Compound & Case & Theory & Remark & Stable charge with the Fermi level at the VBM of amorphous InGaZnO4 [e] \\
\hline
N_O close to the interface of the a-SiO$_{2}$/a-InGaZnO$_{4}$ heterostructure, model no. 2 & 1.5 Å into the amorphous InGaZnO4 from interface 1 & HISS & one site in one model; shallow levels aren't counted; includes a wider rearrangement of the stack; a more oxidized form may be more stable & 5 \\
N on O's site near the interface of amorphous Al2O3 on amorphous InGaZnO4 & 2.7 Å into the amorphous InGaZnO4 from interface 2 & TASK & one site in one model; shallow levels aren't counted; the defect moves or rebonds away from this site; includes a wider rearrangement of the stack; a more oxidized form may be more stable & 5 \\